First-principles data

amorphous InGaZnO4 quenched at 3 K/ps, O atom (neighbours Zn at 1.95 Å (which has 4 O), In at 2.07 Å (5 O), In at 2.08 Å (4 O); 2.57 Å from the defect) at an O vacancy holding two H (charge 0; as two H on metals; the missing O was bonded to 2 In, 1 Ga and 1 Zn; nearest metals Ga at 1.7 Å, Zn at 2.0 Å, In at 2.2 Å, In at 2.6 Å and Zn at 3.3 Å) by LAK ΔSCF on r2SCAN geometries (remark: not checked against measurements; a learned potential made the glass) → O 1s core-level shift (CLS) from the mean O binding energy in the pristine film 0.10 eV
methyl-functionalized amorphous SiO2 (model of SiOCH) with 2.8 Si-CH3/nm² and 1.4 OH/nm², inhibitor layer of (dimethylamino)dimethyl(octyl)silane (bound by SiMe2(nOct)(NMe2) + H* → SiC10H23* + C2H7N), 1.45 nm² periodic slab model by rev-vdW-DF2//r2SCAN+rVV10 (remark: r2SCAN+rVV10 missed its lab check on layers' densities and losses; one more molecule would fit; one patch of a glass that a learned potential made; the slab may have a lower form) → saturated surface coverage, with filling stopped when sites run out or the energy gain per further molecule is more than 0.6 eV below that of the first 0.7 molecules per nm²